DFT results

Within rev-vdW-DF2, an adsorbed O atom on the Rh(111) surface (6 O adatoms per cell (10.6 nm⁻²), the most weakly bound one in its preferred site while the rest remain adsorbed) is found to have a largest displacement of a host atom (in the cell, from all its O atoms together) of 0.24 Å and a strain energy of the host lattice (in the cell, from all its O atoms together) of 0.46 eV.
Within rev-vdW-DF2, an adsorbed F atom on the Cu(111) surface (5 F adatoms per cell (9.9 nm⁻²), the most weakly bound one in its preferred site while the rest remain adsorbed) is found to have a largest displacement of a host atom (in the cell, from all its F atoms together) of 0.09 Å and a strain energy of the host lattice (in the cell, from all its F atoms together) of 0.15 eV.
Within rev-vdW-DF2, atomic P on the Al-terminated θ-CuAl2(001) surface (1.4 P/nm², most stable site) is found to have a largest displacement of a host atom of 0.57 Å and a strain energy of the host lattice of 0.29 eV.
the transition-state structure for H diffusing into the Mo(110) slab (H areal density 1.8 × 10¹⁴ cm⁻², lowest-energy subsurface site no deeper than 2.15 Å ↔ lowest-energy site at 2.15–4.3 Å depth) was studied in rev-vdW-DF2, where its largest displacement of a host atom equals 0.13 Å and its strain energy of the host lattice equals 0.31 eV.
an adsorbed Si atom on the Ru(10-10) surface (1.4 Si/nm², most stable site) was studied in rev-vdW-DF2, where its largest displacement of a host atom equals 0.05 Å and its strain energy of the host lattice equals 0.07 eV.
subsurface H interstitial in Ir(111) (1.7 H/nm², most stable site at a depth of 2.15–4.3 Å) was studied in rev-vdW-DF2, where its largest displacement of a host atom equals 0.06 Å and its strain energy of the host lattice equals 0.16 eV.
subsurface interstitial O under the Si-terminated tetragonal MoSi2(112) surface (1.2 O atoms/nm², most stable site up to 2.15 Å deep) was studied in rev-vdW-DF2, where its largest displacement of a host atom equals 1.18 Å and its strain energy of the host lattice equals 1.99 eV.